We ran harmonic transition-state theory on rev-vdW-DF2 on the elementary step RuCl4* → RuCl3* + Cl* on RuSi(110) (CsCl structure, Ru/Si termination) precovered with 4.1 I nm⁻² (A = 0.97 nm²) (remark: this method missed its lab check on clean surfaces' barriers; the saddle has no imaginary mode on a rigid slab; the layer rearranges into a higher form than its reference, and a lower one may exist; may be too fast, as any rise to the separated fragments isn't counted) and found that its log10(reaction probability per collision from the gas) at 300 °C, site blocking by the layer ignored is 0.0.

When N on O's site next to interstitial H in α-quartz GeO2 in P3121 (charge +1, spin 1/2, about C1 symmetry, nucleus: O with 2 Ge at 1.74 to 1.75 Å, 3.28 Å from the atom with the most spin) is calculated with HSE, the smallest-magnitude principal value of the ¹⁷O hyperfine tensor is -0.89 MHz, the intermediate-magnitude principal value of the ¹⁷O hyperfine tensor is -0.91 MHz, the largest-magnitude principal value of the ¹⁷O hyperfine tensor is -4.28 MHz and the core-polarization contribution to the ¹⁷O isotropic hyperfine coupling constant is 0.70 MHz.

When carbon substituting for boron in boron nitride (BN) in F-43m (net magnetization 1 μB (q = 0), 0 μB (q = -1)) is calculated with HISS + one-dimensional multiphonon theory with HSE06 coupling (remark: one charge is never the lowest (negative U); near or past the s-wave limit, so it only shows fast capture; such values missed their lab check badly, and real capture can be far faster), the electron-capture cross section of the 0 charge state at room temperature, direct multiphonon process is 1.3e-13 cm².

When iridium substituting for gallium in cubic gallium arsenide (charge 0, spin 1, about Cs symmetry, nucleus: Ga with 4 As at 2.45 to 2.46 Å, 4.01 Å from the atom with the most spin, mean of 2 alike) is calculated with r2SCAN on HSE06 geometries (remark: the ground state is unsure; the isotropic part lacks core polarization; in a test radical the isotropic part was over 25% off the all-electron value), the ⁶⁹Ga isotropic hyperfine coupling is 55.8 MHz and the ⁶⁹Ga anisotropic hyperfine parameter b (A∥ = a + 2b) is 3.09 MHz.

We ran ωB97M-V/SMD//B3LYP-D4 on the aqueous oxidation of the Ge-Ge bond of Ge(OGeH3)3-GeH3 (a cluster model of germanium under its native oxide) by peracetic acid (stepwise oxidation mechanism, 3 additional explicit waters, etchant concentration 1 mol/L) (remark: this method missed its lab check; the change with temperature is unreliable; B3LYP-D4 and ωB97M-V disagree, so the saddle may be misplaced; ωB97M-V's barriers for Ge and SiGe are far above those from measured etch rates) and found that its free energy of activation ΔG_act (80 °C, max. rise from reactants or any prior minimum) is 117.0 kJ mol⁻¹ and its log10 of the reaction rate per bond in 1/s from the Eyring equation at 80 °C with 1 M etchant is -4.4.

When near-interface Zn_Si in an a-SiO2/a-InGaZnO4 stack (distance to interface 1 = 2.3 Å, in a-SiO2, O coordination number 4) is calculated with HSE (remark: one site in one model; one charge is only metastable; this method missed its lab check), the -1/-2 CTL referenced to the VBM of amorphous InGaZnO4 is 2.74 eV, the trap level (-1/-2) below EC of a-InGaZnO4 is -0.11 eV, the -1/-2 CTL referenced to the VBM of amorphous SiO2 is 3.27 eV and the trap level (-1/-2) below EC of a-SiO2 is 4.20 eV.

We ran PBEsol on r2SCAN geometries on iron impurity atoms dissolved in molybdenum disilicide (MoSi2) in I4/mmm (rich limits from the elemental reference phases or the onset of spontaneous vacancy formation, neglecting secondary compound phases) (remark: the same calculation in r2SCAN missed its lab check; may not be converged with the cell's size; this route is in doubt) and found that its Q (V_Mo mechanism, equilibrium, Mo-rich, from the most stable site) is 9.83 eV and its equilibrium activation energy for diffusion by the Mo vacancy mechanism, relative to its most stable site (Si-rich limit) is 8.03 eV.

When niobium substituting for beryllium in wurtzite beryllium oxide (atoms exchanged with reservoirs of the pure elements) is calculated with HSE (remark: a hybrid suits this metal reservoir poorly; not checked against measurements), the defect formation energy at the valence band maximum (q = -1) is 15.77 eV, the defect formation energy at the valence band maximum (q = -2) is 24.16 eV, the defect formation energy at the valence band maximum (q = -3) is 32.58 eV and the defect formation energy at the valence band maximum (q = -4) is 41.64 eV.